According to revPBE, Ti<sub>2</sub>TaVSi<sub>8</sub> in C222 (remark: doubtful: it includes the strain energy of another functional's geometry) has an E<sub>f</sub> of -0.47 eV per atom.

According to GGA-PBEsol, the (100) facet of LaOs<sub>2</sub>Si<sub>2</sub> in I4/mmm (8.4 Å film) has a surface energy γ of 2.34 J/m2.